crystal, symmetry, system, theory, remark, CBM depth below vacuum [eV], observed
Ba4Bi2O(1 0 0) surface, No. 107, 5.2 Å film, r2SCAN meta-GGA, -, 1.44, -
Hg2Zn2STe3, Cm, "(010) surface, 10.8 Å film", DFT (PBEsol), -, 4.29, -
CsNa5Bi2, P3m1, "(11-20) surface, 10.9 Å film", DFT (PBEsol), -, 2.97, -
aluminium antimonide (AlSb), No. 136, "(0 0 1) facet, 10.9 Å film", SOGGA, -, 4.11, "AlSb (zincblende, F-43m): electron affinity 3.65 eV"
Na4TlI5(1 0 0) surface, No. 71, 9.1 Å film, r2SCAN meta-GGA, -, 1.91, -
Pb4CdSTe4(11-20) surface, No. 166, 8.8 Å film, DFT-LDA, -, 3.94, -
LaHI2, -, "neutral vacant H site (Va_{H}) in a sheet, 64-atom cell", r2SCAN meta-GGA, -, 3.49, -
InTaO3(1 1 0) surface, No. 12, 12.5 Å film, r2SCAN meta-GGA, -, 3.66, -
MgPb6S7(1 0 0) surface, No. 12, 12.9 Å film, DFT-LDA, -, 3.65, -
Pt3Se4Te2, -, 2D form, DFT (PBEsol), doubtful, 3.97, -
CaAg2S2, P-3m1, "(11-20) surface, 6.2 Å film", DFT (PBEsol), -, 3.61, -
ScSiSe3, -, sheet, r2SCAN meta-GGA, -, 4.87, -
Sn4OF6, P212121, "(001) surface, 8.0 Å film", DFT (PBEsol), -, 2.20, -
Ga5P3As2(1 0 0) surface, No. 44, 5.9 Å film, r2SCAN+D4, -, 4.85, -
ZrP2O6F2, No. 164, "2D form, 2 layers", r2SCAN meta-GGA, -, 3.42, -
ZrSe2I2, No. 12, "2D form, 4 layers", HSE06+D3, -, 4.24, -
alpha-SnO, P4/nmm, "sheet, 1 layer", rev-vdW-DF2, -, 2.57, "SnO (P4/nmm): electron affinity 3.8 eV (printed film about 4 nm thick, UPS)"
Pt2S3Se, No. 12, "2D form, 1 layer", r2SCAN+D3(BJ), -, 4.53, -
BeTl2SiTe4, -, "(100) film, about 8 Å thick (on the ordered crystal's own axes), with S for the outermost Te", r2SCAN meta-GGA, -, 4.92, -
Cs2BaSn2S4(0 1 0) surface, No. 12, 8.3 Å film, r2SCAN meta-GGA, -, 1.80, -
TiSi2C3(0 1 0) surface, No. 44, 9.6 Å film, HSE03, -, 5.16, -
Lu2S2Te(0 1 0) surface, No. 71, 10.4 Å film, r2SCAN meta-GGA, -, 3.42, -
TeO2, Fdd2, "(010) surface, 13.2 Å film", DFT (PBEsol), -, 2.93, -
Rb2IrO2F4(1 1 0) surface, No. 12, 20.7 Å film, r2SCAN meta-GGA, -, 4.16, -
Rb2HgO2(1 1 0) surface, No. 139, 8.7 Å film, r2SCAN+D4, -, 1.38, -
Sr2Sn(0 0 1) surface, No. 62, 10.0 Å film, DFT (PBEsol), -, 2.41, -
Ag2PdF4(0 1 0) surface, No. 14, 13.1 Å film, DFT-LDA, -, 5.20, -
GaBNP, -, sheet, r2SCAN+D3(BJ), -, 3.88, -
MgCd2SSe2(1 0 0) surface, No. 36, 18.9 Å film, r2SCAN+D4, -, 4.19, -
RbMnVCl6(11-20) surface, No. 149, 9.5 Å film, r2SCAN meta-GGA, "doubtful: the cells may differ in a second way, such as a distortion that only some of them made, so their differences needn't come from the stated change", 5.79, -
BeCdO2(1 1 0) surface, No. 122, 8.2 Å film, r2SCAN+rVV10, -, 3.94, -
MgCdZnSe3, P63mc, "(10-10) surface, 7.2 Å film", GAM, -, 3.85, -